amorphous In-Ga-Zn oxide (In:Ga:Zn = 1:1:2), O atom (bonded to 1 Ga and 2 Zn; 2.55 Å from the defect) at interstitial H (charge +1; as a hydroxyl; nearest metals In at 2.7 Å, In at 2.8 Å, Zn at 2.9 Å, Zn at 2.9 Å and Ga at 3.1 Å) by r2SCAN meta-GGA (remark: such values missed their lab check; a learned potential made the glass) → ¹⁷O quadrupolar coupling constant C_Q 5.18 MHz, EFG tensor asymmetry 0.26